Formula, Case, Functional, Remark, Work function [eV]
SbNbSe4, "nanosheet, isotropic in-plane strain of +0.75%", PBE, -, 5.4
ScInNb2S4Se4, "nanosheet, isotropic in-plane strain of +1%", PBE, -, 5.5
ZrSeTe, "nanosheet, isotropic in-plane strain of -1%", LDA, -, 5.1
GaSb, "sheet, on the lattice of AlSb", LDA, -, 4.5
MoReS4, sheet, r2SCAN, -, 4.5
SnZrS2Se2, "nanosheet, constrained to the SnPtS2Se2 lattice", PBEsol, -, 5.9
TaAsCl, "nanosheet, uniaxial Δa/a0 = +1.6%, with a the shortest lattice vector", PBEsol, "doubtful: the cells may differ in a second way, such as a distortion that only some of them made, so their differences needn't come from the stated change", 5.1
chromium ditelluride (CrTe2), "nanosheet, uniaxially strained in-plane by +4%, normal to a shortest lattice vector", PBEsol, -, 5.1